First-principles data

When the Sn_Ga–As_Ga complex in ZB gallium monoarsenide (charge 0, spin 1/2, about Cs symmetry, nucleus: As with 2 Ga at 2.45 Å and 1 Sn at 2.57 Å, 3.24 Å from the atom with the most spin) is calculated with HSE, the eQV_zz/h at the ⁷⁵As nucleus is 99.4 MHz, the EFG asymmetry parameter η is 0.49, the integrated spin magnetization in the atom's Voronoi volume is 0.025 electrons, the spin-up minus spin-down s occupation in the atom's PAW sphere is 0.004 electrons, the p contribution to the site's PAW-sphere spin magnetisation is 0.004 electrons and the N_d↑ − N_d↓ in the atom's PAW sphere is 0.001 electrons.
When an O atom (neighbours Ga at 1.87 Å (which has 4 O), Zn at 1.99 Å (4 O), Zn at 2.02 Å (4 O), Zn at 2.26 Å (3 O); 3.45 Å from the defect) at an O vacancy (charge 0; the missing O was bonded to 4 Zn; nearest metals Zn at 1.6 Å, Zn at 1.8 Å, Zn at 1.8 Å, Zn at 2.9 Å and Zn at 3.1 Å) in amorphous In-Ga-Zn oxide (In:Ga:Zn = 1:3:6) is calculated with HSE06 ΔSCF on r2SCAN geometries (remark: not checked against measurements; a learned potential made the glass), the O 1s core-level binding energy shift relative to the O average in the defect-free film is -0.01 eV.
When the reaction SiHCl3* → SiHCl2* + Cl* on Ru/Si-terminated CsCl-type RuSi(110) precovered with 7.2 Cl per nm² (0.97 nm² cell) is calculated with harmonic transition-state theory on optB88-vdW//rev-vdW-DF2 (remark: the same calculation in rev-vdW-DF2 missed its lab check on clean surfaces' barriers; the surface itself rearranges; the layer rearranges into a higher form than its reference, and a lower one may exist; DFT didn't follow the whole path), the base-10 logarithm of the forward reaction rate constant in s⁻¹ at 200 °C is -6.6, the base-10 logarithm of the forward reaction rate constant in s⁻¹ at 300 °C is -3.5, the base-10 logarithm of the forward reaction rate constant in s⁻¹ at 400 °C is -1.3 and the log10 of the reactive sticking coefficient at 300 °C, neglecting site blocking by the layer is -15.3.
We ran r2SCAN+rVV10 on (La, V)-codoped t-ZrO2 (P42/nmc) with dopants on 3.12% and 3.12% of cation sites, respectively (stress-free, one quasi-random Zr30LaVO64 cell) and found that its ⟨Z*⟩ of La is 4.27 e, its ⟨Z*⟩ of Zr is 5.46 e, its ⟨Z*⟩ of V is 4.76 e and its ⟨Z*⟩ of O is -2.70 e.
We ran PW6B95-D3(BJ)//ωB97X-D3(BJ) on the gas-phase adduct of MoF5 with N2H4 preceding protonolysis to Mo(NH2NH)F4 and HF (doublet) (remark: not checked against measurements) and found that its enthalpy minus the summed enthalpies of the isolated reactants, all at 298 K is -136.9 kJ/mol.
We ran rev-vdW-DF2 on the band of the rock of CH2 bonded to C and three Mo (one mode per cell) at the reacting site after the step ZnEt2 → ZnEt* + Et* on bare Mo(110) surface (1.1 nm² cell) (remark: such values missed their lab check in r2SCAN+rVV10; the product may have lower forms) and found that its harmonic normal-mode frequency is 626 cm⁻¹.
When interstitial H (charge -1; 5.2 Å into the amorphous ZrO2 from the interface; nearest its centre are H at 0.0 Å, Zr at 2.0 Å and Zr at 2.0 Å) in a stack of amorphous Al2O3 capped with amorphous ZrO2 is calculated with PBEsol on HSE06 geometries (remark: atoms' shifts narrowly missed their lab check; one small model of the interface; includes a wider rearrangement of the stack), the initial-state Zr 3d core-electron binding energy shift (ΔCEBE) induced by the defect on one atom lying 2.0 Å from its centre, the lower in value of 2 classes at that radius is -0.29 eV, the initial-state Zr 3d core-electron binding energy shift (ΔCEBE) induced by the defect on one atom lying 2.0 Å from its centre, the higher in value of 2 classes at that radius is -0.15 eV, the defect-induced chemical shift of the oxygen 1s binding energy (initial state, one atom, 3rd highest value among 3 environments at 2.3 Å from the defect centre) is -0.22 eV, the initial-state contribution to the defect-induced O 1s binding-energy shift ΔE_B of an individual atom 2.3 Å from the defect center (algebraically 2nd highest of 3 distinct shifts at that distance) is -0.06 eV, the defect-induced O 1s BE shift without final-state effects (one atom 2.3 Å from the defect center, maximum signed value of the 3 site types there) is 0.06 eV and the initial-state O 1s binding energy shift due to the defect, for a single atom 2.4 Å from the defect centre is -0.14 eV.
When a Ga atom (bonded to 4 O at 1.82 to 1.88 Å) (the highest in coupling of 3 such) in amorphous InGaZnO_x (In/Ga/Zn molar ratio 1/4/1) (defect-free, quenched sample 4) is calculated with r²SCAN (remark: such values missed their lab check; a learned potential made the glass), the ⁷¹Ga quadrupolar coupling constant C_Q is 17.8 MHz and the EFG asymmetry parameter η is 0.56.